First-principles data

When rhombohedral BrFISc (space group R3m) is calculated with r²SCAN+D3(BJ), the ω_max(Γ) of the simulation cell is 331.7 cm⁻¹. When orthorhombic Pb2SSe3 (space group Fmm2) is calculated with DFT (LDA), the ω_max(Γ) of the simulation cell is 345.2 cm⁻¹. When monoclinic AsCl3F2Fr2O (space group Cm) is calculated with DFT-PBEsol, the ω_max(Γ) of the simulation cell is 830.2 cm⁻¹ and the mixing energy relative to Fr2AsOF5 and Fr2AsOCl5 in the I4mm structure is 11.61 meV/atom. When tetragonal silver copper indium sulfide AgCuIn2S4 (space group I-4) is calculated with DFT (r2SCAN), the ω_max(Γ) of the simulation cell is 319.4 cm⁻¹. When triclinic niobium silver chloride Nb2AgCl12 (space group P-1) is calculated with HSE06+D3(BJ), the ω_max(Γ) of the simulation cell is 425.4 cm⁻¹. When tetragonal intermetallic MoCuAl (space group P4/nmm) is calculated with PET-MAD-S 1.6 (machine-learned potential), the ω_max(Γ) of the simulation cell is 306.3 cm⁻¹. We ran hybrid DFT (HSE06) on orthorhombic sodium lithium oxide NaLiO (space group Cmmm) and found that its ω_max(Γ) of the simulation cell is 632.4 cm⁻¹. We ran DFT (r2SCAN) on Ba3SrCa2F6 (space group C2/m) and found that its ω_max(Γ) of the simulation cell is 301.3 cm⁻¹ and its mixing energy relative to BaCaF2 and BaSrF2 in the R-3m structure is 1.956 meV/atom. When 1T-PtS2 (space group P-3m1) is calculated with HSE06+D3(BJ), the ω_max(Γ) of the simulation cell is 391.1 cm⁻¹. When monoclinic Cr3Rb3S5Se (space group Cm) is calculated with hybrid DFT (HSE06), the ω_max(Γ) of the simulation cell is 338.4 cm⁻¹, the largest local magnetic moment (spin contribution) is 3.067 μ_B and the mixing energy relative to RbCrSe2 and RbCrS2 in the R3m structure is 3.601 meV/atom. We ran DFT-PBEsol on monoclinic BrCl3Cs2InK (space group Pm) and found that its ω_max(Γ) of the simulation cell is 134.3 cm⁻¹ and its mixing energy relative to Cs2KInBr4 and Cs2KInCl4 in the P2/m structure is 3.817 meV/atom. When CsK2Au3Br6 (space group C2/m) is calculated with DFT-PBEsol, the ω_max(Γ) of the simulation cell is 254.8 cm⁻¹ and the mixing energy relative to KAuBr2 and CsAuBr2 in the R-3m structure is 1.364 meV/atom. When cubic zinc lead telluride ZnPb3Te4 (space group P-43m) is calculated with SevenNet-l3i5+D3(BJ) (machine-learned potential), the ω_max(Γ) of the simulation cell is 163.6 cm⁻¹. When TiVO4 (space group Pnc2) is calculated with MACE-MPA-0 (machine-learned potential), the ω_max(Γ) of the simulation cell is 715.1 cm⁻¹. We ran hybrid DFT (HSE06) on tetragonal copper iron chloride Cu2FeCl4 (space group I-42m) and found that its ω_max(Γ) of the simulation cell is 325.4 cm⁻¹ and its largest local magnetic moment (spin contribution) is 3.593 μ_B. We ran hybrid DFT (HSE06) on orthorhombic barium magnesium cadmium antimonide BaMgCdSb2 (space group F222) and found that its ω_max(Γ) of the simulation cell is 237.4 cm⁻¹ and its mixing energy relative to BaMg2Sb2 and BaCd2Sb2 in the I4/mmm structure is -10.51 meV/atom.